At the RPBE level, a surface Al vacancy on C2/m CuAl(001) with Al/Cu termination (β = 125° unit cell, ideal cut with the energetically most stable termination) (remark: the same calculation in r2SCAN missed its lab check on pure metals' adatoms; its lowest form is Cu vacancy plus Cu on Al's site) shows an energy barrier to migration parallel to [01̄0] of 0.70 eV, an Ea of diffusion ∥ [01̄0], formation energy included, stoichiometric crystal at 300 °C of 1.45 eV and a transition-state energy relative to the unreconstructed defect for migration along [01̄0] of 0.57 eV.
At the PBEsol on r2SCAN geometries level, interstitial Mo (Moᵢ) diffusion in Ti₂N (P4₂/mnm, no. 136) (remark: not checked against measurements; a lower, disordered structure isn't counted) shows a migration barrier Em (∥ [001]) of 0.37 eV, a 3D migration barrier of 0.52 eV and a solution energy at the highest saddle point, relative to bulk Mo of 6.24 eV.
According to DFT (PBEsol), the Pd adatom on Pd-terminated Fe2P-type Pd2Si(11-20) (ideal cut, lowest-energy termination) (remark: the same calculation in r2SCAN missed its lab check on pure metals' adatoms; a lower path may exist; this ideal face wouldn't be stable in equilibrium; the crystal distorts easily, so it may depend on the cell) has a migration energy perpendicular to [001] of 1.34 eV.
At the DFT (PBEsol) level, interstitial Ti in Al3Ti (I4/mmm) (D022 structure) (remark: the same calculation in r2SCAN missed its lab check on diffusion in compounds; its lowest form is Ti on Al's site plus Al interstitial) shows an in-plane migration energy Em (⊥ c) of 1.68 eV, a basal-plane diffusion activation energy Q, E_f + Em, stoichiometric composition at 300 °C of 5.24 eV, a basal-plane migration barrier relative to the lowest metastable state on the path of 1.16 eV, a transition-state energy for basal-plane migration, referenced to the unreconstructed defect of 0.64 eV, a migration barrier along c of 1.90 eV and a Q∥c (formation plus migration), stoichiometric crystal at 300 °C of 5.46 eV.
According to RPBE, diffusion of the pair of substitutional Si and a vacancy on Ti sites along the Σ3 (111)[1-10] symmetric tilt grain boundary in rock-salt TiN (remark: not checked against measurements) has a [11̄0] migration barrier of 3.16 eV, a [112̄] migration barrier of 3.16 eV, an excess migration barrier over bulk for the easiest direction of -0.15 eV and a migration barrier in the easiest direction minus the bulk's, plus the segregation energy of -0.05 eV.
According to HSE06 hybrid DFT, interstitial Ca (Caᵢ) diffusion in ordered Hf₀.₅Zr₀.₅O₂ (Pc, no. 7) (an ordered alloy, path: the lowest for long-range travel along one line, charge +2) (remark: depends on the cell's size; not checked against measurements) has a barrier height for migration of 2.22 eV.
According to r2SCAN meta-GGA, Si migration by the interstitial mechanism in Ta (Im-3m) (remark: not checked against measurements; activation energies built on it missed their lab check) has a 3D migration barrier of 0.44 eV.
At the HSE06 on r2SCAN geometries level, vacancy-mediated migration of Cu in TiC (Fm3̄m, no. 225) (C-site substitutional–vacancy pair, vacancy also on the C site) (remark: not checked against measurements; a hybrid on so coarse a k-mesh is unreliable in a metal; activation energies built on it missed their lab check) shows a 3D migration barrier of 2.84 eV.